Calculated properties

Calculations on neutral Cu on the S site (CuS) (next to 3 Cu) in Cu1 Na2 S4 Ti1 in P-6m2 (periodic cell with 32 atoms) with PBEsol yield a mean outward shift of the defect site's first shell of neighbours of 0.434 Å and a largest shift of a host atom of 0.624 Å. Calculations on a neutral Si-on-Ni antisite in CoNi2Si6 in P-3m1 (36-atom cell) with PBEsol yield a mean outward shift of the defect site's first shell of neighbours of 0.095 Å and a largest shift of a host atom of 0.103 Å. With PBEsol, we obtain for a neutral Mg vacancy (site 1 of 3) in Mg3MnZn2O6 in P3m1 (36-atom cell) (remark: not the ground state) a mean outward shift of the defect site's first shell of neighbours of 0.154 Å and a largest shift of a host atom of 0.768 Å. With PBE, we obtain for neutral Al on the Sb site (AlSb) (site 2 of 2) in Al2 As1 Ga2 P1 Sb2 in Pm (periodic cell with 32 atoms) a mean outward shift of the defect site's first shell of neighbours of -0.121 Å and a largest shift of a host atom of 0.200 Å. Calculations on the neutral O vacancy (VO) in Bi2 O2 Se1 in I4/mmm (periodic cell with 25 atoms) with PBEsol yield a mean outward shift of the defect site's first shell of neighbours of -0.032 Å and a largest shift of a host atom of 0.037 Å. Calculations on a neutral Ba vacancy in cubic BaZrO3 in Pm-3m (40-atom cell) with r2SCAN yield a mean outward shift of the defect site's first shell of neighbours of 0.116 Å and a largest shift of a host atom of 0.116 Å. Calculations on the neutral N vacancy (VN) in C3 N1 Ti4 in R-3m (periodic cell with 32 atoms) with PBE yield a mean outward shift of the defect site's first shell of neighbours of 0.060 Å and a largest shift of a host atom of 0.063 Å. With PBE, we obtain for neutral In on the P site (InP) in ordered InP0.25Sb0.75 in Pmm2 (periodic cell with 32 atoms) a mean outward shift of the defect site's first shell of neighbours of 0.191 Å and a largest shift of a host atom of 0.294 Å. With PBE, we obtain for neutral As on the In site (AsIn) (next to 4 P) in As1 In3 P2 in I-4m2 (periodic cell with 30 atoms) a mean outward shift of the defect site's first shell of neighbours of -0.029 Å and a largest shift of a host atom of 0.029 Å. Calculations on neutral S on the Se site (SSe) (next to 2 Sn and 1 Zr) in S2 Se2 Sn1 Zr1 in Pm (periodic cell with 24 atoms) with PBE+D3(BJ) yield a mean outward shift of the defect site's first shell of neighbours of -0.040 Å and a largest shift of a host atom of 0.074 Å. Calculations on the neutral N vacancy (VN) in As1 Ga2 N1 in P3m1 (periodic cell with 36 atoms) with PBE yield a mean outward shift of the defect site's first shell of neighbours of -0.237 Å and a largest shift of a host atom of 1.618 Å. Calculations on the neutral Mo vacancy (VMo) (next to 3 S and 3 Se) in ordered MoS0.5Se1.5 in P3m1 (periodic cell with 24 atoms) with PBE+D3(BJ) yield a mean outward shift of the defect site's first shell of neighbours of -0.033 Å and a largest shift of a host atom of 0.111 Å. With PBEsol, we obtain for the neutral O vacancy (VO) (site 2 of 2) in O3 W1 in P4/mmm (biaxial ε_∥ = +2% on (001), 32 atoms/cell) a mean outward shift of the defect site's first shell of neighbours of 0.127 Å and a largest shift of a host atom of 0.235 Å. Calculations on a neutral Te vacancy (6-fold site) in Sb4Se3Te3 in P-1 (30-atom cell) with PBE+D3(BJ) yield a mean outward shift of the defect site's first shell of neighbours of -0.199 Å and a largest shift of a host atom of 0.291 Å. Calculations on the neutral Ge vacancy (VGe) in Ge1 Li4 O4 in Cmcm (periodic cell with 36 atoms) with PBEsol yield a mean outward shift of the defect site's first shell of neighbours of 0.065 Å and a largest shift of a host atom of 0.166 Å. Calculations on the neutral Sc vacancy (VSc) (site 2 of 2) in Al1 Ga1 S6 Sc2 in R3 (periodic cell with 30 atoms) with PBEsol yield a mean outward shift of the defect site's first shell of neighbours of -0.048 Å and a largest shift of a host atom of 0.253 Å.